SiO2(101) (α-cristobalite, 4.9 single silanols/nm²), band of the C-C stretch of CH bonded to two C and Hf (mixed with the bend of CH bonded to two C and Hf; C-C stretch of CH3 bonded to C; the highest in wavenumber of 3 such; 2 modes per cell) at the reacting site after the step O-H* + Hf(MeCp)2Me(OMe) → O-Hf(MeCp)2(OMe)* + CH4, lateral cell size 1.6 nm² by PBEsol (remark: another conformer than in r2SCAN+rVV10; the product may have lower forms) => average length of the bonds undergoing the stretching vibration 1.419 Å
aqueous-phase hydrolysis of the Ge-O linkage by water in the Ge(SiH3)3-OH cluster representing SiGe, model with 3 extra explicit waters, reacting directly in pure water without forming an adduct by r2SCAN-D4/SMD//B3LYP-D4 (remark: this method missed its lab check) => G_rel of the reactant complex (RC) at 25 °C, with the infinitely separated reactants set to zero 10.5 kJ/mol, Gibbs energy at 25 °C of the activated complex (forming Ge···O, breaking Ge···O, transfer of 4 H) minus that of the isolated reactants 98.3 kJ/mol, relative Gibbs energy of the post-reaction complex (25 °C, separated reactants as zero) 8.2 kJ/mol
α-Al2O3 in No. 167, Cl-Ga pair (ClO–GaAl), charge +2, spin 1/2, about C1 symmetry, nucleus: O with 3 Al at 1.87 to 2.04 Å and 1 Ga at 2.11 Å, 2.64 Å from the atom with the most spin by HSE06 (remark: the sign means little, as η is near 1) => electric quadrupole interaction constant eQV_zz/h of O-17 1.99 MHz, asymmetry of the EFG tensor 0.91
Ru in No. 194, substitutional-interstitial Ti-B pair (Ti on the Ru site), 3.31 Å pair in a 96-site cell, 3 host atoms common to both first shells, B–Ru coordination number 6 by PBEsol on rescaled r2SCAN geometries (remark: not checked against measurements) => binding energy (positive for attraction) 0.133 eV